Calculated properties

ZnSiO3 (R3m), N substituting for O (site 1 of 3), 16.7% N; HSE06; lattice parameter a 3.136 Å; cell length c 16.73 Å; average distance from the dopant site to its 3 nearest neighbors 1.811 Å; atomic volume change ΔΩ/Ω$_0$ 1.035 %
Pd3CuO6 (Cmmm), neutral Cu-on-Pd antisite (4-fold site), 30-atom cell; r2SCAN; electronic density of states near the Fermi level (within about 0.4 eV) 0.316 states/eV per atom
M-type LuTaO$_4$, Fe-on-Ta substitution, 1 in 4; r2SCAN; lattice parameter a 6.808 Å; unit-cell parameter b 10.80 Å; cell length c 4.973 Å; average distance from the dopant site to its 4 nearest neighbors 1.796 Å; atomic volume change ΔΩ/Ω$_0$ -1.996 %
InGa7Se6S2 (P3m1), Cd substituting for In, 1 in 4; rVV10 (remark: doubtful); net magnetic moment of the simulation cell (spin only) 0.211 Bohr magnetons; maximum atom-resolved spin moment 0.011 Bohr magnetons
BaLaNiRuO$_6$(100) surface (I$\bar{4}$), 5.5 Å film; HSE06 (remark: doubtful: the run may have ended in a false, metastable or unconverged electronic or spin state); theoretical band-gap energy 2.04 eV
La$_6$RhSn$_2$(10$\bar{1}$0) surface (P$\bar{6}$2m), 22.0 Å film; PET-OMat-S (machine-learned potential); surface energy 0.69 J m-2
Zn$_5$SSe$_3$Te (R3m); MACE-MPA-0 (machine-learned potential) (remark: without LO-TO splitting); highest-frequency Γ mode without LO–TO splitting 291 1/cm
LaPtAs (P6$_3$/mmc), neutral vacant La site (site 1 of 2), 36-atom cell; r2SCAN; mean radial displacement of the defect's first coordination shell (positive outward) -0.011 Å; max. displacement of host atoms 0.111 Å
NiAl$_{12}$ (Im$\bar{3}$), neutral Al on the Ni site, 52-atom cell, Ni-rich; LDA (remark: doubtful: it includes the strain energy of another functional's geometry); defect formation energy 1.36 eV
Hf$_5$Zn$_2$Ga (I4/mmm); r²SCAN+rVV10; electronic density of states near the Fermi level (within about 0.4 eV) 0.753 states/eV per atom
K$_2$FeNiCl$_6$ (C2); SevenNet-0 (machine-learned potential); volume per atom 28.9 Å^3/atom
CdMg5O6 (Cm); PBEsol; conduction-band effective mass 0.32 m₀
ZrIrCoZn(110) surface (F$\bar{4}$3m), 6.5 Å film; HSE06; theoretical band-gap energy 0.00 eV
Ru$_2$RhCoAl$_4$ (R3m); PBEsol; compression modulus 211 GPa
PdAu$_2$Al$_6$(100) surface (Immm), 4.2 Å film; LDA (remark: doubtful: it includes the strain energy of another functional's geometry); surface energy 1.38 J m-2
Ti$_5$VGa$_6$ (Immm), neutral vacant Ga site (next to 4 Ga, 6 Ti and 2 V), 36-atom cell, from the pure elements; HSE06 (remark: doubtful: it includes the strain energy of another functional's geometry); defect formation energy 2.83 eV